At the r²SCAN level, Rb₄BaCdO₄ [Cmc2₁] shows a calculated density of 4.37 g cm⁻³, a formation energy ΔE_cp relative to the most competing phases of 55 meV per atom and an energy of cohesion of 3.20 eV per atom. According to r2SCAN+rVV10, CsZnFeSe3 [Ama2] has a calculated density of 4.79 g cm⁻³ and an energy of cohesion of 3.44 eV per atom. According to r²SCAN, PrCo9Si2 [I41/amd] has a calculated density of 8.02 g cm⁻³, a formation energy ΔE_cp relative to the most competing phases of 101 meV per atom and a D(E_F) of 0.71 per eV per atom. According to GGA-PBE, BaGd₂PtO₅ [P4/mbm] has a calculated density of 9.13 g cm⁻³, a formation energy ΔE_cp relative to the most competing phases of 19 meV per atom and an energy of cohesion of 6.01 eV per atom. According to r²SCAN, O3-NaVO₂ has a calculated density of 4.26 g cm⁻³. According to r²SCAN, TlNbO₄ [P2/c] has a calculated density of 7.79 g cm⁻³, a formation energy ΔE_cp relative to the most competing phases of -28 meV per atom and an energy of cohesion of 5.35 eV per atom. In the lab, LuAl2 (Fd-3m) shows a density of 6.552 g/cm³ (X-ray density). According to r²SCAN, MgCu2-type LuAl₂ has a calculated density of 6.65 g cm⁻³, a formation energy ΔE_cp relative to the most competing phases of -87 meV per atom, an energy of cohesion of 4.38 eV per atom and a D(E_F) of 0.56 per eV per atom. Measurements on RuAsP (loellingite, Pnnm) find a density of 7.41 g/cm³ (298 K). At the r²SCAN level, RuAsP [Pmn2₁] shows a calculated density of 7.30 g cm⁻³, a formation energy ΔE_cp relative to the most competing phases of 6 meV per atom and an energy of cohesion of 4.75 eV per atom. According to r²SCAN, TlBa₂TaO₆ [I4/m] has a calculated density of 8.39 g cm⁻³, a formation energy ΔE_cp relative to the most competing phases of -38 meV per atom and an energy of cohesion of 5.77 eV per atom. According to r²SCAN, K₆TiTe₄ [P4₂/nmc] has a calculated density of 2.78 g cm⁻³, a formation energy ΔE_cp relative to the most competing phases of 103 meV per atom and an energy of cohesion of 2.77 eV per atom. At the r2SCAN+U+rVV10 level, RbNiWCl₆ [P312] shows a calculated density of 3.57 g cm⁻³ and a formation energy ΔE_cp relative to the most competing phases of 21 meV per atom. According to r²SCAN, Cr₇B₁₀ [Cmmm] has a calculated density of 5.78 g cm⁻³, a formation energy ΔE_cp relative to the most competing phases of 20 meV per atom, an energy of cohesion of 5.44 eV per atom and a D(E_F) of 0.48 per eV per atom. At the r2SCAN+rVV10 level, CdGaAlTe4 [I-4] shows a calculated density of 5.30 g cm⁻³, a formation energy ΔE_cp relative to the most competing phases of 2 meV per atom and an energy of cohesion of 3.09 eV per atom. Experimentally, Cu2GeSe3 (tetragonal) has a density of 5.57 g/cm³ (300 K). At the r²SCAN level, Cu₂GeSe₃ [P1] shows a calculated density of 5.57 g cm⁻³, a formation energy ΔE_cp relative to the most competing phases of 82 meV per atom, an energy of cohesion of 3.43 eV per atom and a D(E_F) of 0.46 per eV per atom. At the r²SCAN level, Zr5In3Al [P63/mcm] shows a calculated density of 7.01 g cm⁻³, an energy of cohesion of 4.78 eV per atom and a D(E_F) of 0.859 per eV per atom. According to r²SCAN, Ac₂NiCoO₆ [P4/mmm] has a calculated density of 9.35 g cm⁻³, a formation energy ΔE_cp relative to the most competing phases of 11 meV per atom, an energy of cohesion of 5.86 eV per atom and a D(E_F) of 0.10 per eV per atom.